With r²SCAN+rVV10, we obtain for the (010) surface of Ba3SiS5 in Pnma (ending in Ba over S, from the bulk band edges) an ionization energy of 3.4 eV. Calculations on the (10-1) Ca2MgMoO6 surface in P2_1/c (O termination above O, from the bulk band edges) with r²SCAN yield an ionization energy of 7.1 eV.